Calculated properties

Task: estimate the HSE06 result for a Pt_Co center in C15 TiCo2 (1-in-16 replacement).
Answer: ΔE_sub -1.44 eV

Q: What does HSE06 give for a Si_C center in BaNCOI in Pnma (1-in-8 replacement)?
A: The ΔE_sub is 0.87 eV.

Task: estimate the r2SCAN result for a Pt_Ir center in La2MnIr3 in R-3m (1-in-12 replacement).
Answer: ΔE_sub -0.66 eV

Task: estimate the vdW-DF2 result for a Nb_Pt center in platinum ditelluride in C2/m (1-in-12 replacement) (remark: doubtful: it includes the strain energy of another functional's geometry).
Answer: ΔE_sub 0.44 eV

Q: What does PBEsol give for a Hf_Ti center in TiNb2Mo5 in I4/mmm (1-in-4 replacement)?
A: The ΔE_sub is 0.31 eV.

Q: What does r2SCAN give for a Cu_Sn center in chalcopyrite cadmium tin diarsenide in I-42d (1-in-8 replacement)?
A: The ΔE_sub is 1.87 eV.

Q: What does r2SCAN give for a Sb_Ge center in K3H2GeNO3 in P-1 (1-in-4 replacement)?
A: The ΔE_sub is 2.58 eV.

Task: estimate the PBEsol result for a Ni_Si center in Hf3Si2 in P4/mbm (1-in-12 replacement).
Answer: ΔE_sub 1.56 eV

Task: estimate the r2SCAN result for Tl substituting for Cd in CdIn2O4 in I41/amd (1 in 4).
Answer: ΔE_sub 1.53 eV

Task: estimate the r2SCAN result for a Ti_Sc center in Sc2In2AlN5 in R-3m (1-in-8 replacement).
Answer: ΔE_sub 1.48 eV

Q: What does HSE06 give for a Ga_In center in BaCu3InS4 in Ama2 (1-in-4 replacement) (remark: doubtful: it includes the strain energy of another functional's geometry)?
A: The ΔE_sub is -0.38 eV.

Q: What does HSE06 give for a Ga_Zn center (site 2 of 4) in BeZn4Se3Te2 in Imm2 (1-in-12 replacement)?
A: The ΔE_sub is 1.67 eV.